First-principles data

Crystal	System	Theory	Remark	H-O distance at the transition state (a bond that the reaction forms) [Å]	P-Al distance at the transition state (a bond that the reaction forms) [Å]	P-H distance at the transition state (a bond that the reaction breaks) [Å]	Lower bound on the transition state's imaginary frequency [cm-1]	Zero-point correction to the transition-state energy (relative to the separated reactants) [eV]
a-Al2O3 (7.2 OH/nm²)	reaction PH3 → PH2* + H* (with the H going to the surface's O), 1.11 nm² cell	r²SCAN+rVV10	one patch of a glass that a learned potential made; other bonds change too; the slab has a lower form	1.17	2.54	1.87	731	-0.02